crystal	symmetry	system	method	total energy per atom referenced to zero strain [meV/atom]	τ [GPa]
anatase TiO2	I4_1/amd	+4.5% shear strain between [100] and [001]	AM05	2.717	1.753